Simulation summary

Ag1 Au1 Si1 Te4 Zn1 (#82) was studied in GW (G0W0 from HSE06), where its calculated Eg equals 0.8 eV. Fe1 H3 Na1 (#194) (udud magnetic order) was studied in AM05, where its highest spin magnetic moment among all atomic sites equals 0.000 μB. Al1 Au2 Ga1 O4 (#166) was studied in HSE, where its formation energy equals -1.6 eV atom⁻¹. Cs1 Ge2 K1 P2 (#156) was studied in LAK, where its photon energy at which the absorption coefficient reaches 10 μm⁻¹ equals 2.159 eV, its power reflection coefficient at 589 nm equals 30.20 %, its refractive index n (λ = 589 nm) equals 3.385, its extinction coefficient k at 589 nm equals 0.413, its refractive index n (λ = 193 nm) equals 1.411 and its extinction coefficient k at 193 nm equals 1.762.